vdW-DF-cx predicts that Ge5Si3 in R3m, #160 has a calculated minimum direct band gap of 0.667 eV.

PBEsol predicts that L10 CoPt in P4/mmm (no spin) (remark: doubtful) has a total energy with respect to the ferromagnetically initialised solution of 272.4 meV per Co atom.